DFT results

Fe2Ni3Pd (P4/mmm) / EAM (force field) (remark: doubtful: it relaxed to a cell whose proportions differ from the given one's by over 8%) / compression modulus 139 GPa
tetragonal Zn3Cu2Ta (P4/mmm, tetragonal) / DFT (PBEsol) / compression modulus 151 GPa
rhombohedral Zn2SrTeO6 (R-3, rhombohedral) / MACE-MPA-0+D3(BJ) (machine-learned potential) / compression modulus 103 GPa
Sr2Ge4Sb3As (Cm) / r2SCAN meta-GGA / compression modulus 42 GPa